Calculated properties

## Al₀.₂₅Ga₀.₇₅N(0001)–Al₂O₃ interface structure, O atom (bonded to 3 Al at 1.75 to 1.89 Å; 1.9 Å from the defect's centre; 3.0 Å into the amorphous Al2O3 from the interface at the Ga face (0001) of Al0.25Ga0.75N) at an O vacancy (charge +2; 2.7 Å into the amorphous Al2O3 from the interface at the Ga face (0001) of Al0.25Ga0.75N) in a stack
r2SCAN ΔSCF on HSE06 geometries results
remark: atoms' shifts narrowly missed their lab check; one small model of the interface; the glass has partly ordered
O 1s core-level shift with respect to the mean binding energy in the interior of a-Al₂O₃ without the defect: 1.24 eV